Calculated properties

Compound	Space group	Functional	Result
Pb2InNb3O10	Pmc21, no. 26	r2SCAN meta-GGA	minimum CB to CB+1 separation ΔE_min around the CBM 0.00 eV; minimum energy spacing between the highest and second-highest valence bands near the band edge 0.67 eV; magnitude of the exchange splitting of the conduction band edge 0.00 eV; abs(Ev↑ − Ev↓) 0.00 eV
Si17N21	C2/m, no. 12	r2SCAN meta-GGA	minimum CB to CB+1 separation ΔE_min around the CBM 0.16 eV; minimum energy spacing between the highest and second-highest valence bands near the band edge 0.00 eV; magnitude of the exchange splitting of the conduction band edge 0.00 eV; abs(Ev↑ − Ev↓) 0.00 eV
NaTiON	Pmmn, no. 59	r2SCAN meta-GGA	minimum CB to CB+1 separation ΔE_min around the CBM 1.92 eV; minimum energy spacing between the highest and second-highest valence bands near the band edge 0.53 eV; max(⟨me*⟩, ⟨mh*⟩) 0.64 m_0
V2O5	Cmcm, no. 63	r²SCAN+rVV10	minimum CB to CB+1 separation ΔE_min around the CBM 0.08 eV; minimum energy spacing between the highest and second-highest valence bands near the band edge 0.00 eV; avg. intralayer electron eff. mass 0.26 m_0
Dion–Jacobson RbCa2Nb3O10	-	r2SCAN meta-GGA	minimum CB to CB+1 separation ΔE_min around the CBM 0.09 eV; minimum energy spacing between the highest and second-highest valence bands near the band edge 0.00 eV
VOBrCl	C2, no. 5	r²SCAN+rVV10	minimum CB to CB+1 separation ΔE_min around the CBM 0.00 eV; minimum energy spacing between the highest and second-highest valence bands near the band edge 0.02 eV